Computed values

According to r2SCAN+rVV10, an unsupported w-AlN(0001) film (P6_3mc, 6 cation layers) (2×2 surface unit cell (33 Å²) with 1 each of NH2⁻ and H⁺ adsorbed on the positive and negative sides, respectively) (remark: not checked against measurements; without spin, though a triplet is lower in r2SCAN+rVV10; it may have no barrier to the lower form; only metastable) has a projection of the mid-slab polar displacement onto its bulk direction, normalized by the bulk magnitude of 82 %, a mid-film cation–anion polar displacement (in-plane magnitude) of 0.000 Å and a u_cation − u_anion at the slab center, projected on the normal pointing to the positive face of 0.480 Å.